Calculated properties

Task: estimate the HSE06 result for Os<sub>Hf</sub> in monoclinic hafnium dioxide [P2<sub>1</sub>/c, No. 14] (charge -3, spin 1/2, about C1 symmetry, nucleus: O with 3 Hf at 2.05 to 2.14 Å, 3.21 Å from the atom with the most spin) (remark: this charge is never the stable one).
Answer: isotropic hyperfine parameter a for ¹⁷O -1.89 MHz, ¹⁷O anisotropic HFCC A<sub>aniso</sub> (A∥ = A<sub>iso</sub> + 2A_aniso) -0.96 MHz, ¹⁷O NQCC 1.00 MHz, quadrupolar asymmetry parameter η<sub>Q</sub> 0.84, atomic spin population (Voronoi partitioning) 0.005 electrons and net p-electron spin within the atom's projector augmented-wave sphere 0.003 electrons

Task: estimate the DD-PBE0 on HSE06 geometries result for Mn on Hf's site in HfZrO4 [Pc] (polar orthorhombic phase, Hf and Zr in alternate (001) planes, charge 0, spin 3/2, about C1 symmetry, nucleus: O with 1 Mn at 2.00 Å, 1 Hf at 2.13 Å and 2 Zr at 2.13 to 2.31 Å, 2.0 Å from the atom with the most spin).
Answer: isotropic hyperfine parameter a for ¹⁷O 0.62 MHz, ¹⁷O anisotropic HFCC A<sub>aniso</sub> (A∥ = A<sub>iso</sub> + 2A_aniso) 2.33 MHz, ¹⁷O NQCC -2.81 MHz and atomic spin population (Voronoi partitioning) -0.029 electrons

Q: What does PBEsol on HSE06 geometries give for Si on Al's site next to Zr on Al's site in alpha-Al2O3 [R-3c] (charge +1, spin 1/2, about C1 symmetry, nucleus: O with 3 Al at 1.84 to 1.93 Å and 1 Zr at 2.09 Å, 2.09 Å from the atom with the most spin) (remark: this charge is never the stable one)?
A: The isotropic hyperfine parameter a for ¹⁷O is -1.22 MHz, the ¹⁷O anisotropic HFCC A<sub>aniso</sub> (A∥ = A<sub>iso</sub> + 2A_aniso) is -4.82 MHz, the ¹⁷O NQCC is -2.53 MHz and the atomic spin population (Voronoi partitioning) is 0.057 electrons.

Q: What does DD-PBE0 on HSE06 geometries give for the (La<sub>Zr</sub> + Nb<sub>Zr</sub>) complex in baddeleyite (zirconium oxide) (charge -1, spin 1/2, about C1 symmetry, nucleus: O with 1 Nb at 1.98 Å, 1 Zr at 2.01 Å and 1 La at 2.27 Å, 1.98 Å from the atom with the most spin)?
A: The isotropic hyperfine parameter a for ¹⁷O is 2.05 MHz, the ¹⁷O anisotropic HFCC A<sub>aniso</sub> (A∥ = A<sub>iso</sub> + 2A_aniso) is -1.80 MHz, the ¹⁷O NQCC is 2.15 MHz and the atomic spin population (Voronoi partitioning) is 0.011 electrons.

Task: estimate the DD-PBE0 on HSE06 geometries result for Co<sub>Ge</sub> in tetragonal germanium oxide (charge 0, spin 1/2, about D2h symmetry, nucleus: O with 1 Co at 1.87 Å and 2 Ge at 1.89 Å, 1.87 Å from the atom with the most spin, mean of 2 alike).
Answer: isotropic hyperfine parameter a for ¹⁷O -1.78 MHz, ¹⁷O anisotropic HFCC A<sub>aniso</sub> (A∥ = A<sub>iso</sub> + 2A_aniso) -10.7 MHz, ¹⁷O NQCC 8.17 MHz and atomic spin population (Voronoi partitioning) 0.024 electrons

Task: estimate the DD-PBE0 on HSE06 geometries result for the (N<sub>O</sub> + H<sub>i</sub>) complex in C-type yttrium(III) oxide (charge -1, spin 1/2, about C1 symmetry, nucleus: O with 4 Y at 2.22 to 2.29 Å, 2.25 Å from the atom with the most spin) (remark: this charge is never the stable one).
Answer: isotropic hyperfine parameter a for ¹⁷O -14.3 MHz, ¹⁷O anisotropic HFCC A<sub>aniso</sub> (A∥ = A<sub>iso</sub> + 2A_aniso) -3.43 MHz, ¹⁷O NQCC -0.97 MHz and atomic spin population (Voronoi partitioning) 0.062 electrons

Task: estimate the PBEsol on HSE06 geometries result for In on Sn's site next to In on Sn's site in rutile SnO2 [P42/mnm] (charge +1, spin 3/2, about C1 symmetry, nucleus: O with 2 Sn at 2.16 to 2.18 Å and 1 In at 2.30 Å, 3.37 Å from the atom with the most spin) (remark: a lower, rearranged state exists; a state with opposed spins is lower; the ground state is unsure; not a gapped ground state in this method).
Answer: isotropic hyperfine parameter a for ¹⁷O -6.37 MHz, ¹⁷O anisotropic HFCC A<sub>aniso</sub> (A∥ = A<sub>iso</sub> + 2A_aniso) -25.0 MHz, ¹⁷O NQCC -4.76 MHz and atomic spin population (Voronoi partitioning) 0.526 electrons

Task: estimate the HSE06 result for the (Cl<sub>O</sub> + Mg<sub>Ga</sub>) complex in β-gallia [C2/m, No. 12] (charge +1, spin 1/2, on the O site with 3 Ga at a mean 1.91 Å and the Ga site with 6 O at a mean 2.00 Å, about C1 symmetry, nucleus: O with 2 Ga at 1.82 Å and 1 Mg at 1.95 Å, 2.82 Å from the atom with the most spin).
Answer: isotropic hyperfine parameter a for ¹⁷O -6.77 MHz, ¹⁷O anisotropic HFCC A<sub>aniso</sub> (A∥ = A<sub>iso</sub> + 2A_aniso) -6.01 MHz, ¹⁷O NQCC 5.44 MHz, quadrupolar asymmetry parameter η<sub>Q</sub> 0.58, atomic spin population (Voronoi partitioning) 0.032 electrons and integrated s spin density inside the atomic PAW sphere 0.001 electrons

Task: estimate the PBEsol on HSE06 geometries result for Tc<sub>Ti</sub> in antiferrodistortive strontium titanium oxide (charge +1, spin 1, about C1 symmetry, nucleus: O with 1 Tc at 1.94 Å, 1 Ti at 2.02 Å and 2 Sr at 2.69 to 2.74 Å, 1.94 Å from the atom with the most spin) (remark: some of the distortion may be the host's own).
Answer: isotropic hyperfine parameter a for ¹⁷O 0.54 MHz, ¹⁷O anisotropic HFCC A<sub>aniso</sub> (A∥ = A<sub>iso</sub> + 2A_aniso) -5.06 MHz, ¹⁷O NQCC -1.78 MHz and atomic spin population (Voronoi partitioning) 0.062 electrons

Task: estimate the PBEsol on HSE06 geometries result for the (W<sub>In</sub> + Zn<sub>Ga</sub>) complex in InGaZnO<sub>4</sub> (indium gallium zinc oxide) [P2/m, No. 10] (Ga and Zn ordered in rows, charge +1, spin 1/2, on the In site with 6 O at a mean 2.19 Å, about C1 symmetry, nucleus: O with 1 W at 2.03 Å, 1 Zn at 2.04 Å and 2 In at 2.21 to 2.24 Å, 2.03 Å from the atom with the most spin).
Answer: isotropic hyperfine parameter a for ¹⁷O -8.35 MHz, ¹⁷O anisotropic HFCC A<sub>aniso</sub> (A∥ = A<sub>iso</sub> + 2A_aniso) -3.93 MHz, ¹⁷O NQCC -0.71 MHz and atomic spin population (Voronoi partitioning) 0.041 electrons

Q: What does HSE06 give for the (La<sub>Hf</sub> + La<sub>Hf</sub>) complex in HfSiO<sub>4</sub> (hafnium(IV) silicate) [I4<sub>1</sub>/amd, No. 141] (charge 0, spin 1, about C1 symmetry, nucleus: O with 1 Si at 1.61 Å and 2 La at 2.35 to 2.39 Å, 5.57 Å from the atom with the most spin) (remark: the defect's images may have set the spin's place)?
A: The isotropic hyperfine parameter a for ¹⁷O is -12.0 MHz, the ¹⁷O anisotropic HFCC A<sub>aniso</sub> (A∥ = A<sub>iso</sub> + 2A_aniso) is -29.3 MHz, the ¹⁷O NQCC is -6.39 MHz, the quadrupolar asymmetry parameter η<sub>Q</sub> is 0.70, the atomic spin population (Voronoi partitioning) is 0.361 electrons and the integrated s spin density inside the atomic PAW sphere is 0.006 electrons.

Q: What does HSE06 give for W on Ti's site in rutile TiO2 [P42/mnm] (charge 0, spin 1, about Cs symmetry, nucleus: O with 1 W at 1.94 Å and 2 Ti at 1.96 to 2.06 Å, 2.06 Å from the atom with the most spin)?
A: The isotropic hyperfine parameter a for ¹⁷O is 3.09 MHz, the ¹⁷O anisotropic HFCC A<sub>aniso</sub> (A∥ = A<sub>iso</sub> + 2A_aniso) is -1.65 MHz, the ¹⁷O NQCC is 1.30 MHz, the quadrupolar asymmetry parameter η<sub>Q</sub> is 0.71, the atomic spin population (Voronoi partitioning) is 0.015 electrons and the integrated s spin density inside the atomic PAW sphere is -0.001 electrons.

Task: estimate the PBEsol on HSE06 geometries result for the (F<sub>O</sub> + Ge<sub>La</sub>) complex in A-lanthanum(III) oxide (charge -1, spin 1/2, on the O site with 4 La at a mean 2.39 Å, about C1 symmetry, nucleus: O with 3 La at 2.25 to 2.34 Å, 2.65 Å from the atom with the most spin) (remark: this charge is never the stable one).
Answer: isotropic hyperfine parameter a for ¹⁷O -6.76 MHz, ¹⁷O anisotropic HFCC A<sub>aniso</sub> (A∥ = A<sub>iso</sub> + 2A_aniso) -5.68 MHz, ¹⁷O NQCC -1.33 MHz and atomic spin population (Voronoi partitioning) 0.052 electrons

Task: estimate the DD-PBE0 on HSE06 geometries result for the (Ga<sub>Mg</sub> + Sc<sub>Mg</sub>) complex in rock-salt magnesium monoxide (charge +1, spin 1/2, about C2v symmetry, nucleus: O with 1 Ga at 2.02 Å and 5 Mg at 2.11 to 2.15 Å, 2.02 Å from the atom with the most spin, mean of 2 alike) (remark: this charge is never the stable one).
Answer: isotropic hyperfine parameter a for ¹⁷O -86.7 MHz, ¹⁷O anisotropic HFCC A<sub>aniso</sub> (A∥ = A<sub>iso</sub> + 2A_aniso) -8.79 MHz, ¹⁷O NQCC -1.92 MHz and atomic spin population (Voronoi partitioning) 0.056 electrons